Calculated properties

RPBE ΔSCF on r2SCAN+rVV10 geometries predicts that a surface Mo atom (bonded to 10 Mo, and to C and Ga of the adsorbate; 0.1 Å above the adsorbate-free surface's top heavy atom) beside reacted GaMe3 (split into CH3Ga (on Mo) and 2 × CH3 (on Mo)) on clean Mo(110) (at a coverage of 0.89/nm²) (remark: its lab check passed, but had no case like this; other products may be lower) has a binding energy of the Mo 3d5/2 photoemission line (zero at the Fermi level, calibrated using one measured line) of 227.80 eV and a Mo 3d5/2 binding energy shift relative to the substrate peak of -0.09 eV.